DFT results

At the DFT (r2SCAN) level, an O atom (bonded to 2 In and 2 Zn; 3.70 Å from the defect) at an O vacancy (charge +2; the missing O was bonded to 1 In, 1 Ga and 1 Zn; nearest metals Ga at 2.2 Å, In at 2.3 Å, Zn at 2.3 Å, Zn at 2.7 Å and Zn at 3.2 Å) in amorphous InGaZnO4 cooled from the melt at 3 K/ps (remark: not checked against measurements; a learned potential made the glass; without the cell's charged background, about 0.2 eV higher per unit of positive charge; with the core hole its sign may differ) shows an O 1s XPS binding energy shift (initial-state approximation) referenced to the mean of all O sites in the defect-free film of 0.00 eV and a defect-induced initial-state shift in the O 1s binding energy of the same atom of 0.03 eV.

At the harmonic transition-state theory on RPBE//rev-vdW-DF2 level, SiH(a) → H(a) + Si(a) on the Mo(110) surface predosed with fluorine to a coverage of 10.7 atoms/nm² (1.12 nm² surface supercell) (remark: the layer rearranges into a higher form than its reference, and a lower one may exist; the layer has a lower arrangement that the search missed; the saddle is mainly another motion than the bond's breaking) shows a log10(k1/s⁻¹), forward step, T = 200 °C of 9.5, a log10(k1/s⁻¹), forward step, T = 300 °C of 10.2, a log10(k1/s⁻¹), forward step, T = 400 °C of 10.6 and a log10 of the reverse reaction rate per site in s⁻¹ at unit coverages and 300 °C of 9.4.

According to RPBE//r²SCAN+rVV10, the reaction Zr* + F* + SiI4(g) → ZrI* + SiFI3(g) at a top Zr atom (originally bonded to 6 F) on beta-ZrF4 (-111) (surface unit cell of 1.80 nm²) (remark: not checked against measurements) has a ΔE_uptake of the ligand of 0.04 eV.

According to ωB97M-V/SMD//B3LYP-D4, the reaction CH3C(O)OOH + Ge(OH)(GeH3)2(SiH3) → CH3COOH + Ge(OH)(GeH3)2(OSiH3) in aqueous solution (undissociated species, c = 1 mol/L, pure H2O as implicit solvent only) (remark: checked against only a few measurements) has a ΔG at 25 °C of -447.8 kJ/mol and a reaction energy (electronic, no ZPE or thermal corrections) of -454.0 kJ/mol.

According to r²SCAN+rVV10//rev-vdW-DF2, the reaction Ru(dmbd)(CO)2* → Ru(CO)2* + dmbd* on Ru(10-11) (dmbd: 2,3-dimethylbutadiene) (remark: the same calculation in rev-vdW-DF2 missed its lab check; DFT didn't follow the whole path) has a forward barrier Ea,fwd, referenced to the adsorbed reactant of 0.59 eV.

According to hybrid DFT (HSE06), an O vacancy near the (11-20)-oriented 4H-SiC/SiO2 interface (2.0 Å from interface 1 in a-SiO2, coordinated by 2 Si) (remark: one site in one model; one charge is only metastable; this method missed its lab check) has a thermodynamic charge-state transition energy (+1/0) measured from the valence band top of 4H-SiC of -0.03 eV, a +1/0 transition level below the CBM of 4H-SiC of 3.17 eV, a thermodynamic transition level ε(+1/0) relative to the valence band maximum of amorphous SiO2 of 2.33 eV and an energy from the +1/0 transition level up to the amorphous SiO2 CBM of 5.14 eV.

According to optB88-vdW//rev-vdW-DF2, the reaction CH2CCHC* + O* → CHCCHC* + OH* on the Ir(111) surface (remark: not checked against measurements) has an energy of reaction with all species adsorbed separately of 0.52 eV.

At the DFT (r2SCAN) level, 4H-SiC (P63mc) with Te on 2.78% of the C sites (1.3×10²¹ cm⁻³) (periodic array of neutral dopants, site beside 4 Si (hexagonal), at the undoped r2SCAN lattice, third-lowest competing form, site symmetry 3m) (remark: not checked against measurements) shows an energy relative to the preferred form with site symmetry m of 0.25 eV, an interatomic distance from Te averaged over its first nearest neighbors (1NN) of 2.365 angstrom, a smallest first-neighbour distance around tellurium of 2.349 angstrom, a longest bond length around Te of 2.370 angstrom and a displacement of the Te atom from its ideal lattice site of 0.06 angstrom.